Relaxed structures from a DFT study of the reaction Pb (adatom) + Si (top layer) → Pb (top layer) + Si (adatom) (incorporation of an adatom) on clean Si(001)-2×1, strained by −3.0% in its plane

They can include metastable forms and reference structures, such as a clean host or a free molecule. Learned potentials proposed many of the starting structures, and made any amorphous part.

A slab (H32PbSi112), relaxed in r2SCAN+rVV10 with the first 64 atoms held:
145
Lattice="14.9135 0 0 0 14.9135 0 0 0 25" pbc="T T F"
H 1.864 0.753 6
H 5.593 0.753 6
H 9.321 0.753 6
H 13.049 0.753 6
H 1.864 2.975 6
H 5.593 2.975 6
H 9.321 2.975 6
H 13.049 2.975 6
H 1.864 4.482 6
H 5.593 4.482 6
H 9.321 4.482 6
H 13.049 4.482 6
H 1.864 6.704 6
H 5.593 6.704 6
H 9.321 6.704 6
H 13.049 6.704 6
H 1.864 8.21 6
H 5.593 8.21 6
H 9.321 8.21 6
H 13.049 8.21 6
H 1.864 10.432 6
H 5.593 10.432 6
H 9.321 10.432 6
H 13.049 10.432 6
H 1.864 11.938 6
H 5.593 11.938 6
H 9.321 11.938 6
H 13.049 11.938 6
H 1.864 14.16 6
H 5.593 14.16 6
H 9.321 14.16 6
H 13.049 14.16 6
Si 1.864 1.864 6.993
Si 5.593 1.864 6.993
Si 9.321 1.864 6.993
Si 13.049 1.864 6.993
Si 1.864 5.593 6.993
Si 5.593 5.593 6.993
Si 9.321 5.593 6.993
Si 13.049 5.593 6.993
Si 1.864 9.321 6.993
Si 5.593 9.321 6.993
Si 9.321 9.321 6.993
Si 13.049 9.321 6.993
Si 1.864 13.049 6.993
Si 5.593 13.049 6.993
Si 9.321 13.049 6.993
Si 13.049 13.049 6.993
Si 0 1.864 8.38
Si 3.728 1.864 8.38
Si 7.457 1.864 8.38
Si 11.185 1.864 8.38
Si 0 5.593 8.38
Si 3.728 5.593 8.38
Si 7.457 5.593 8.38
Si 11.185 5.593 8.38
Si 0 9.321 8.38
Si 3.728 9.321 8.38
Si 7.457 9.321 8.38
Si 11.185 9.321 8.38
Si 0 13.049 8.38
Si 3.728 13.049 8.38
Si 7.457 13.049 8.38
Si 11.185 13.049 8.38
Si 14.876 11.197 9.747
Si 3.775 0.003 9.761
Si 14.878 0 9.771
Si 3.754 3.726 9.767
Si 7.418 3.736 9.79
Si 11.189 3.731 9.783
Si 14.847 3.732 9.772
Si -0.001 7.448 9.752
Si 3.785 7.453 9.762
Si 7.437 7.452 9.772
Si 11.241 7.456 9.763
Si 3.74 11.19 9.755
Si 7.411 11.188 9.768
Si 11.198 11.184 9.765
Si 7.443 14.906 9.773
Si 11.231 14.906 9.782
Si 1.876 0.003 11.06
Si 1.843 3.727 11.058
Si 9.307 3.754 11.135
Si 9.349 7.398 11.074
Si 1.89 7.458 11.067
Si 9.302 11.141 11.091
Si 1.845 11.183 11.066
Si 9.334 14.87 11.107
Si 5.607 0.022 11.225
Si 5.57 3.738 11.249
Si 5.605 7.438 11.236
Si 13.093 7.431 11.202
Si 5.561 11.198 11.212
Si 13.049 11.232 11.191
Si 13.063 0.006 11.262
Si 13.013 3.743 11.253
Si 9.319 1.842 12.448
Si 1.859 1.865 12.423
Si 1.869 5.589 12.424
Si 1.833 9.321 12.434
Si 9.23 9.252 12.434
Si 1.868 13.052 12.421
Si 9.309 5.615 12.548
Si 13.12 9.337 12.529
Si 9.394 12.98 12.492
Si 5.531 9.337 12.608
Si 5.552 13.067 12.632
Si 5.592 1.867 12.676
Si 13.044 1.881 12.684
Si 5.618 5.587 12.695
Si 13.041 5.61 12.691
Si 13.053 13.051 12.692
Si 11.149 9.351 13.73
Si 7.43 9.18 13.929
Si 3.636 1.763 13.97
Si 11.091 1.808 13.987
Si 0.086 1.991 13.98
Si 7.535 1.972 13.999
Si 0.091 5.478 13.966
Si 7.532 5.614 14.045
Si 3.649 5.724 13.969
Si 3.623 9.215 13.956
Si 0.038 9.443 13.985
Si 0.099 12.935 13.972
Si 7.487 13.094 13.95
Si 3.636 13.189 13.979
Si 11.145 5.779 14.091
Si 11.138 13.094 14.067
Si 8.364 11.113 14.646
Si 0.992 0.008 14.72
Si 8.548 0.059 14.743
Si 2.739 3.75 14.718
Si 0.968 7.469 14.71
Si 2.733 11.199 14.701
Si 10.163 3.792 14.773
Si 10.443 7.663 15.325
Si 10.635 11.112 15.273
Si 3.196 0.021 15.514
Si 10.735 0.022 15.518
Si 0.535 3.739 15.514
Si 7.95 3.758 15.457
Si 3.181 7.474 15.499
Si 0.527 11.187 15.505
Pb 7.738 7.468 16.022
Si 11.988 9.296 15.992

A slab (H32PbSi112), relaxed in r2SCAN+rVV10 with the first 64 atoms held:
145
Lattice="14.9135 0 0 0 14.9135 0 0 0 25" pbc="T T F"
H 1.864 0.753 6
H 5.593 0.753 6
H 9.321 0.753 6
H 13.049 0.753 6
H 1.864 2.975 6
H 5.593 2.975 6
H 9.321 2.975 6
H 13.049 2.975 6
H 1.864 4.482 6
H 5.593 4.482 6
H 9.321 4.482 6
H 13.049 4.482 6
H 1.864 6.704 6
H 5.593 6.704 6
H 9.321 6.704 6
H 13.049 6.704 6
H 1.864 8.21 6
H 5.593 8.21 6
H 9.321 8.21 6
H 13.049 8.21 6
H 1.864 10.432 6
H 5.593 10.432 6
H 9.321 10.432 6
H 13.049 10.432 6
H 1.864 11.938 6
H 5.593 11.938 6
H 9.321 11.938 6
H 13.049 11.938 6
H 1.864 14.16 6
H 5.593 14.16 6
H 9.321 14.16 6
H 13.049 14.16 6
Si 1.864 1.864 6.993
Si 5.593 1.864 6.993
Si 9.321 1.864 6.993
Si 13.049 1.864 6.993
Si 1.864 5.593 6.993
Si 5.593 5.593 6.993
Si 9.321 5.593 6.993
Si 13.049 5.593 6.993
Si 1.864 9.321 6.993
Si 5.593 9.321 6.993
Si 9.321 9.321 6.993
Si 13.049 9.321 6.993
Si 1.864 13.049 6.993
Si 5.593 13.049 6.993
Si 9.321 13.049 6.993
Si 13.049 13.049 6.993
Si 0 1.864 8.38
Si 3.728 1.864 8.38
Si 7.457 1.864 8.38
Si 11.185 1.864 8.38
Si 0 5.593 8.38
Si 3.728 5.593 8.38
Si 7.457 5.593 8.38
Si 11.185 5.593 8.38
Si 0 9.321 8.38
Si 3.728 9.321 8.38
Si 7.457 9.321 8.38
Si 11.185 9.321 8.38
Si 0 13.049 8.38
Si 3.728 13.049 8.38
Si 7.457 13.049 8.38
Si 11.185 13.049 8.38
Si 7.459 7.468 9.748
Si 3.779 0.002 9.775
Si 7.422 0.005 9.776
Si 11.249 -0.001 9.763
Si 14.908 0.002 9.778
Si 3.731 3.728 9.763
Si 7.417 3.722 9.762
Si 11.193 3.724 9.758
Si 14.851 3.726 9.766
Si 3.782 7.456 9.77
Si 11.231 7.458 9.774
Si 14.89 7.46 9.765
Si 3.745 11.182 9.767
Si 7.407 11.181 9.78
Si 11.207 11.186 9.76
Si 14.873 11.181 9.778
Si 1.895 0.018 11.103
Si 9.345 0.004 11.051
Si 1.828 3.707 11.079
Si 9.307 3.737 11.084
Si 1.877 7.437 11.074
Si 9.331 7.457 11.088
Si 1.858 11.165 11.099
Si 9.317 11.17 11.08
Si 5.572 3.691 11.196
Si 13.008 3.7 11.218
Si 5.646 7.497 11.201
Si 13.067 7.455 11.236
Si 5.557 11.204 11.243
Si 13.026 11.197 11.227
Si 13.078 14.907 11.241
Si 5.597 0.03 11.263
Si 9.319 1.858 12.429
Si 1.766 5.578 12.44
Si 1.876 13.042 12.444
Si 9.332 13.054 12.411
Si 1.89 1.88 12.488
Si 5.641 5.593 12.528
Si 9.291 5.6 12.463
Si 1.895 9.275 12.47
Si 9.327 9.313 12.47
Si 12.99 5.565 12.623
Si 13.03 9.337 12.644
Si 5.54 1.891 12.72
Si 13.044 1.851 12.669
Si 5.603 9.338 12.67
Si 13.055 13.045 12.676
Si 5.584 13.071 12.675
Si 3.687 5.615 13.744
Si 7.48 5.343 13.936
Si 7.552 12.985 13.942
Si 11.098 1.741 13.979
Si 0.072 1.973 13.977
Si 7.527 1.957 13.959
Si 14.886 5.378 13.969
Si 11.096 5.709 13.99
Si 3.691 9.225 14.027
Si 11.128 9.182 14.014
Si 0.059 9.436 13.955
Si 7.533 9.592 13.953
Si 0.094 12.928 13.981
Si 3.65 13.205 14.005
Si 11.1 13.16 13.97
Si 3.601 1.919 14.087
Si 0.986 0.004 14.735
Si 8.469 0.019 14.697
Si 10.166 3.718 14.707
Si 0.771 7.388 14.675
Si 10.191 11.178 14.712
Si 2.753 11.216 14.755
Si 2.815 3.867 15.207
Pb 8.403 7.45 15.156
Si 3.038 7.333 15.292
Si 3.182 0.055 15.51
Si 0.438 3.702 15.543
Si 7.954 3.668 15.497
Si 0.54 11.168 15.501
Si 7.987 11.284 15.503
Si 10.663 14.906 15.518
Si 11.075 7.434 15.629
Si 4.301 5.468 16.057
